Calculated properties

Au5Pb (space group P6/mmm) / PBEsol / magnetic moment: 0.00 Bohr magnetons per atom
Rb$_{5}$Ge$_{2}$H$_{4}$ (space group P$\bar{1}$) / r²SCAN / magnetic moment: 0.00 Bohr magnetons per atom
YAlSi (space group P-6m2) / r²SCAN / magnetic moment: 0.00 Bohr magnetons per atom
PaRu$_{3}$B (space group Pm$\bar{3}$m) / r²SCAN / magnetic moment: 0.00 Bohr magnetons per atom
LiCo$_{4}$AlO$_{8}$ (space group F$\bar{4}$3m) / r²SCAN+U / magnetic moment: 0.00 Bohr magnetons per atom
HfSeS$_{2}$ (space group P2$_{1}$/m) / HSE06+D3 / magnetic moment: 0.00 Bohr magnetons per atom
K$_{2}$NaAlBi$_{2}$ (space group Ibam) / r²SCAN+rVV10 / magnetic moment: 0.00 Bohr magnetons per atom
NbMnFeCo (space group F-43m) / r²SCAN / magnetic moment: 1.28 Bohr magnetons per atom
CsPbSb (space group P3m1) / r²SCAN+rVV10 / magnetic moment: 0.00 Bohr magnetons per atom
Ga2Fe2ErC (space group P4/mmm, no. 123) / r²SCAN (remark: 4f moments left out) / magnetic moment: 0.00 Bohr magnetons per atom
trirutile V$_{2}$WO$_{6}$ / r²SCAN+U / magnetic moment: 0.00 Bohr magnetons per atom
Rb$_{3}$Cu$_{5}$Se$_{5}$ (space group C222$_{1}$) / r²SCAN+rVV10 / magnetic moment: 0.00 Bohr magnetons per atom
Y$_{2}$O$_{2}$(CO$_{3}$) (space group Cmcm) / r²SCAN / magnetic moment: 0.00 Bohr magnetons per atom
SnSe (space group P6$_{3}$/mmc) / r²SCAN+rVV10 / magnetic moment: 0.00 Bohr magnetons per atom
ScTe$_{2}$ (space group Immm) / r²SCAN / magnetic moment: 0.00 Bohr magnetons per atom
Ba$_{2}$PtIrO$_{6}$ (space group C2/m) / r²SCAN / magnetic moment: 0.00 Bohr magnetons per atom
Co$_{4}$Ni$_{3}$Cu (space group I4/mmm) / r²SCAN / magnetic moment: 1.20 Bohr magnetons per atom
Ca$_{2}$Ir$_{2}$Ge (space group Immm) / r²SCAN / magnetic moment: 0.00 Bohr magnetons per atom
Sc7Zn3B12 (space group Pmmm) / r²SCAN / magnetic moment: 0.00 Bohr magnetons per atom
SrCaAlVO$_{6}$ (space group F$\bar{4}$3m) / r²SCAN / magnetic moment: 0.00 Bohr magnetons per atom
Zr$_{3}$CdO (space group Cmcm) / r²SCAN / magnetic moment: 0.00 Bohr magnetons per atom
ZnGeS2 (space group P3m1) / r²SCAN / magnetic moment: 0.00 Bohr magnetons per atom
ScGeTe$_{3}$ (space group R$\bar{3}$) / r²SCAN+rVV10 / magnetic moment: 0.00 Bohr magnetons per atom
Y$_{4}$CoN$_{5}$ (space group Immm) / r²SCAN / magnetic moment: 0.00 Bohr magnetons per atom